Simulation summary

Within HSEsol, monoclinic GaAlSSe2 in Cm (Cm atomic arrangement with 57% mixed pairs) (remark: doubtful: it includes the strain energy of another functional's geometry) is found to have a ΔE vs. Cc order of -1.032 meV/atom.
Within MACE-MPA-0+D3(BJ) (machine-learned potential), monoclinic ordered Hg0.5Zn0.5Se0.5Te0.5 in C2 (P1 atomic arrangement with 67% mixed pairs) is found to have a ΔE vs. Cc order of 9.181 meV/atom.
monoclinic Cu2GeS3 (copper germanium sulfide) in Cm (Imm2 configuration) was studied in PET-OMat-S (machine-learned potential), where its ΔE vs. Cc order equals -1.376 meV/atom.
orthorhombic Zn2MgTe3 in Imm2 was studied in HSE06, where its ΔE vs. Cc order equals 0.178 meV/atom.
Within r2SCAN0, monoclinic Hg2MgS3 in Cm (Imm2 configuration) (remark: doubtful: it includes the strain energy of another functional's geometry) is found to have a ΔE vs. Cc order of 0.137 meV/atom.
Within HISS, monoclinic InCuSeS in Cc (P1 atomic arrangement with 67% mixed pairs) (remark: doubtful: it includes the strain energy of another functional's geometry) is found to have a ΔE vs. Cc order of 0.054 meV/atom.
Within AM05, InAl2As3 in Cm (Cm order) is found to have a ΔE vs. Cc order of 8.530 meV/atom.
Within LDA, monoclinic WTa3As4 in Pm (remark: doubtful: it includes the strain energy of another functional's geometry) is found to have a ΔE vs. Cc order of -0.778 meV/atom.